Computed values

HSE06 hybrid DFT gives F on C's site next to Sc on Si's site in 4H-SiC (P63mc) (4H polytype, charge -1, spin 1/2, on the hexagonal site of Si and the quasi-cubic site of C, about Cs symmetry, nucleus: Sc with 1 F at 2.02 Å and 3 C at 2.13 to 2.17 Å, part of the defect and with the most spin) (remark: not checked against measurements) an e²qQ/h of ⁴⁵Sc of 10.3 MHz and an asymmetry of the EFG tensor of 0.59.

DD-PBE0 on HSE06 geometries gives a substitutional Sc impurity at the Hf site in hafnon (hafnium silicate) (charge 0, spin 1/2, about C1 symmetry, nucleus: Sc with 8 O at 2.08 to 2.71 Å, part of the defect, 2.71 Å from the atom with the most spin) (remark: not checked against measurements; a lower, rearranged state exists) an e²qQ/h of ⁴⁵Sc of -20.7 MHz.